DFT results

As measured, the interface of Si with Si0.75Ge0.25 has a conduction band offset of 20 meV (Si0.75Ge0.25's edge is the higher, film, SiGe compressively strained on unstrained Si, type II, heavily doped, uncertainty at least 60 meV, X-ray photoelectron spectroscopy). As measured, the interface of Si0.75Ge0.25 with Si has a valence band offset of 0.13 eV (Si0.75Ge0.25's edge is the higher). According to r2SCAN+rVV10, a tetragonal Si3Ge(110) [diamond structure (100)]/cubic Si(100) junction, lattice match 2 (remark: not checked against measurements) has a valence band step from Si to Si3Ge of 0.22 eV and a conduction band step from Si to Si3Ge of -0.07 eV. At the r2SCAN with HSE06 band edges level, the Si(001)/Er5Si3 interface, with segregated Pd (remark: this method failed its lab check; 4f levels left out) shows an electron Schottky barrier of 0.29 eV and a hole Schottky barrier of 0.83 eV.